otherwise chlorine-covered, 2×1-reconstructed (001) surface of silicon, reaction F* + H* → HF(g) (recombinative desorption) at the two atoms of one dimer (Ge-F and Ge-H), 2.36 nm² surface cell
functional: RPBE//r²SCAN+rVV10
remark: r2SCAN+rVV10 missed its lab check on barriers
activation barrier: 1.64 eV
reverse barrier (from the adsorbed products): 0.51 eV

β-Si3N4(0001) slab covered with 6.0 F/nm² and 6.0 NH/nm², etch step (*N)SiF3 + HCl(g) → *NH + SiClF3(g) (HCl breaking the last Si-N back bond; once the site has reacted with 2 HF), 1.50 nm² supercell
functional: HSE06-D3(BJ)//r²SCAN+rVV10 with a ωB97M-V cluster correction
remark: r2SCAN+rVV10 missed its lab check on barriers
activation barrier (from the adsorbed state): 1.51 eV
transition-state energy (relative to the separated reactants): 1.22 eV
reverse barrier (from the adsorbed products): 1.76 eV

low-cristobalite SiO2(101) carrying 4.9 single (Q³) SiOH groups per 100 Å², reaction O-SiH2I* + O → O-SiHI* + OH (hydrogen abstraction by a radical; following O-H* + SiH2I2 → O-SiH2I* + HI; the grafted Si is bonded to one O of the surface), 1.63 nm² surface cell
functional: r²SCAN+rVV10
remark: not checked against measurements; a spin crossing wasn't calculated; no saddle was found
activation barrier (from the start of the path): 0.00 eV

Si(110) surface with all other surface sites capped by H, reaction SiH3CH3(g) → SiH3* + CH3* (dissociative adsorption) at two top atoms that face each other across a trough (bare Si and bare Si), surface cell area 1.25 nm²
functional: RPBE//r²SCAN+rVV10
remark: r2SCAN+rVV10 missed its lab check on barriers
activation barrier (from the adsorbed state): 0.85 eV
transition-state energy (relative to the separated reactants): 0.96 eV
reverse barrier: 2.47 eV
overall barrier (largest rise from any state to a later one): 0.96 eV

clean m-ZrO2(-111), etch step *ZrCl + *O + HCl(g) → *ZrCl-Cl + *O-H, where Cl is shared with Zr (HCl splitting its H-Cl bond; once the site has reacted with 1 HCl), surface unit cell of 1.33 nm²
functional: ωB97M-V//r²SCAN+rVV10
remark: not checked against measurements; a barrierless path may exist; a higher saddle may lie on the way; no saddle was found
activation barrier (from the start of the path): 0.25 eV

fluorine-terminated germanium (110) with one Ge-F bond per top-layer atom, etch step (*Ge)GeF3 + HF(g) → *GeH + GeF4(g) (HF breaking the last Ge-Ge back bond; once the site has reacted with 2 F2), 1.36 nm² supercell
functional: RPBE//r²SCAN+rVV10
remark: r2SCAN+rVV10 missed its lab check on barriers
activation barrier (from the adsorbed state): 2.25 eV
transition-state energy (relative to the separated reactants): 2.28 eV